{"formula": "bare (1-102)-oriented α-Al2O3 substrate", "case": "ordered monolayer of the carboxylic acid C7H6O2 (R-COOH → RCOO* + H*, R = phenyl, H* on a surface anion), 2.74 molecules per nm², 2 per cell", "xc": "optB88-vdW on rev-vdW-DF2 geometries", "remark": "this kind of calculation missed its lab check; such changes were mostly too negative", "change in work function on coating (the step in the vacuum level, with no band bending) [eV]": -1.11}
{"formula": "(111) face of bare aluminum", "case": "ordered monolayer of the thiol C8H18S (R-SH → RS* + ½ H2, R = octyl), 4.84 molecules per nm², 1 per cell", "xc": "rev-vdW-DF2", "remark": "this kind of calculation missed its lab check; such changes were mostly too negative; a thicker slab binds a little more weakly", "change in work function on coating [eV]": -0.86}